Computed values

Compound; Space group; Case; Functional; Quadrupole coupling eQVzz/h of ⁶⁷Zn [MHz]; Net spin on the atom (in its Voronoi cell) [electrons]
wurtzite zinc oxide; P6₃mc; zinc–oxygen divacancy (v_Zn–v_O), charge +2, spin 1, about Cs symmetry, nucleus: Zn with 4 O at 1.90 to 2.00 Å, 4.69 Å from the atom with the most spin; DD-PBE0 on HSE06 geometries; -14.7; 0.002